First-principles data

| Crystal | System | Theory | Result |
|---|---|---|---|
| gaseous Sb(vinyl)3 | - | PBE0-D3(BJ) | dipole moment 0.58 D; HOMO energy -6.66 eV; calculated HOMO-LUMO gap 5.96 eV; zero-point energy 329.6 kJ/mol; standard entropy at 298 K 421 J/(mol K); harmonic wavenumber of the strongest infrared band 555 cm-1 |
| gaseous TiMe(OMe)3 | - | PBE0-D3(BJ) | dipole moment 1.94 D; HOMO energy -7.22 eV; calculated HOMO-LUMO gap 6.71 eV; zero-point energy 419.6 kJ/mol; standard entropy at 298 K 493 J/(mol K); harmonic wavenumber of the strongest infrared band 1204 cm-1 |
| gaseous ScBr3 | - | ωB97X-D3(BJ) | dipole moment 0.01 D |
| gaseous Ba(C2H12B2N)2(dme) (C2H12B2N has SMILES [BH3-][N+]([BH3-])(C)C) | from the crystal with space group P21/c, 4 formula units per primitive cell | rev-vdW-DF2 | dipole moment 6.13 D; mean Ba-O bond length 2.784 Å; mean Ba-B bond length 3.098 Å |